* Ru(acac)(CO)2 adsorbed on Ru(0001), acac: acetylacetonate: rev-vdW-DF2 length of the Ru–C bond in the adsorbed state 2.04 Å